compound	symmetry	case	functional	remark	result
diamond cubic Si	Fd-3m	platinum substitutional, charge +1, spin 1/2, about C3v symmetry, nucleus: Pt with 4 Si at 2.36 to 2.37 Å, part of the defect, 2.37 Å from the atom with the most spin	r2SCAN on HSE06 geometries	-	Voronoi spin population of the atom 0.189 electrons
4H-SiC	P6_3mc	vacancy on the carbon sublattice next to an aluminum-for-silicon substitution, 4H polytype, charge -2, spin 1/2, on the hexagonal site of Si and the quasi-cubic site of C, about Cs symmetry, nucleus: Si with 4 C at 1.87 to 1.90 Å, 3.13 Å from the atom with the most spin, mean of 2 alike	DD-PBE0 on HSE06 geometries	-	Voronoi spin population of the atom 0.014 electrons
quartz (SiO2)	P3_221	vacancy on the oxygen sublattice next to a zirconium-for-silicon substitution, charge +1, spin 1/2, about C1 symmetry, nucleus: Si with 3 O at 1.58 to 1.59 Å, with the most spin	HSE	this charge is never the stable one	Voronoi spin population of the atom 0.450 electrons; local s-channel spin population (PAW-sphere projection) 0.043 electrons; PAW-sphere p spin population of the atom 0.082 electrons; atomic d spin population ρd (PAW sphere) 0.035 electrons
monoclinic HfO2	P21/c	P on Hf's site, charge 0, spin 1/2, about C1 symmetry, nucleus: Hf with 7 O at 2.03 to 2.23 Å, 3.44 Å from the atom with the most spin	PBEsol on HSE06 geometries	this charge is never the stable one	Voronoi spin population of the atom 0.009 electrons
beta-Si3N4	-	vacancy on the nitrogen sublattice next to a phosphorus-for-silicon substitution, charge -1, spin 1/2, on the N site with 3 Si at a mean 1.74 Å, about C1 symmetry, nucleus: Si with 3 N at 1.80 to 1.81 Å, 2.69 Å from the atom with the most spin	HSE	this charge is never the stable one	Voronoi spin population of the atom 0.200 electrons; local s-channel spin population (PAW-sphere projection) 0.045 electrons; PAW-sphere p spin population of the atom 0.052 electrons; atomic d spin population ρd (PAW sphere) 0.010 electrons